Computed values

ZrGe (Pnma, #62), biaxially strained by -2.25% in the (001) plane / LDA / density of states within about 0.2 eV of the Fermi energy: 0.237 states/eV per atom